Computed values

When the solute Ga on the (111) surface of Cu in Fm-3m (unreconstructed, with the A step (close-packed, with a square microfacet), on the vicinal (557) surface with terraces 12.4 Å wide, one Ga per 7.6 Å of step) is calculated with RPBE on rescaled PBEsol geometries (remark: the same calculation in r2SCAN+rVV10 missed its lab check; sensitive to the k-mesh; the binding is too near zero to tell its sign), the step-edge binding energy Eb (most favourable terrace site to most favourable step site, positive for attraction to the step) is 0.02 eV, the change in step formation energy per unit length when Ga moves from a terrace site to a step site is -3 meV/Å, the log₁₀(θ_step/θ_terrace) for the most favorable step and terrace sites in the dilute Boltzmann limit at 25 °C is 0.4, the log₁₀(θ_step/θ_terrace) for the most favorable step and terrace sites in the dilute Boltzmann limit at 200 °C is 0.2 and the log₁₀(θ_step/θ_terrace) for the most favorable step and terrace sites in the dilute Boltzmann limit at 400 °C is 0.2.
We ran PBEsol on adsorbed atomic S on the (0001) surface of Ru (ruthenium) in P6_3/mmc (unreconstructed, B-type step (close-packed, triangular microfacet) on the vicinal (01-19) surface, mean terrace width 10.5 Å, alternating A and B steps, one S per 8.1 Å of step edge) (remark: the same calculation in r2SCAN+rVV10 missed its lab check) and found that its step-edge binding energy Eb (most favourable terrace site to most favourable step site, positive for attraction to the step) is 0.09 eV, its change in step formation energy per unit length when S moves from a terrace site to a step site is -11 meV/Å, its log₁₀(θ_step/θ_terrace) for the most favorable step and terrace sites in the dilute Boltzmann limit at 25 °C is 1.6, its log₁₀(θ_step/θ_terrace) for the most favorable step and terrace sites in the dilute Boltzmann limit at 200 °C is 1.0 and its log₁₀(θ_step/θ_terrace) for the most favorable step and terrace sites in the dilute Boltzmann limit at 400 °C is 0.7.
When adsorbed atomic P on the (110) surface of Mo in Im-3m (unreconstructed, with the step along [1-11], on the vicinal (5 4 -1) surface with terraces 11.5 Å wide, one P per 8.1 Å of step) is calculated with RPBE on rescaled PBEsol geometries (remark: the same calculation in r2SCAN+rVV10 missed its lab check), the step-edge binding energy Eb (most favourable terrace site to most favourable step site, positive for attraction to the step) is 0.25 eV, the change in step formation energy per unit length when P moves from a terrace site to a step site is -30 meV/Å, the log₁₀(θ_step/θ_terrace) for the most favorable step and terrace sites in the dilute Boltzmann limit at 25 °C is 4.2, the log₁₀(θ_step/θ_terrace) for the most favorable step and terrace sites in the dilute Boltzmann limit at 200 °C is 2.6 and the log₁₀(θ_step/θ_terrace) for the most favorable step and terrace sites in the dilute Boltzmann limit at 400 °C is 1.8.